First-principles data

Formula; Case; Theory; Remark; Change in adsorption energy from the clean surface (positive if weaker) [eV]
MoCl4 on Zn-precovered Mo(110) (14.3 Zn/nm²); slab area 1.12 × 10⁻¹⁴ cm² per cell; optB88-vdW//rev-vdW-DF2; "the same calculation in rev-vdW-DF2 missed its lab check on clean surfaces; an adsorbed state may be short-lived; it may split as it lands"; 3.40
chemisorbed H atom on acac-modified Rh(111) (ligand density 1.3 nm⁻²); 1.57 nm² cell, acac: acetylacetonate; r²SCAN+rVV10//rev-vdW-DF2; "the same calculation in rev-vdW-DF2 missed its lab check on clean surfaces; the slab's lower magnetic state isn't used; the clean surface's cell may differ in width"; 0.01
CH3 adsorbed on Ir(111) precovered with 1.9 (EtCp) per nm²; 1.61 nm² cell; r²SCAN+rVV10//rev-vdW-DF2; "the same calculation in rev-vdW-DF2 missed its lab check on clean surfaces; the clean surface's cell may differ in width"; 0.15
CH3 coadsorbed with EtCp on Ru(0001) (EtCp preadsorbed at 1.3 nm⁻²); slab area 1.59 × 10⁻¹⁴ cm² per cell; r²SCAN+rVV10//rev-vdW-DF2; "the same calculation in rev-vdW-DF2 missed its lab check on clean surfaces; the clean surface's cell may differ in width"; 0.18